formula & system & functional & remark & segregation energy from a substitutional site in bulk Ir (negative if bound) [eV] \\
\hline
Mn in the symmetric tilt Σ3(112)/[1-10] GB of fcc Ir & X_Ir substitutional at the GB, distance to GB plane 0.5 Å, one X atom per 0.72 nm² & r²SCAN & this method missed its lab check & 0.11 \\